DFT results

formula; symmetry; theory; ΔH_mix relative to ScN (Fm3̄m) and AlN (Fm3̄m) [meV per atom]
ScAlN2; P4/mmm; r2SCAN+rVV10; 221.0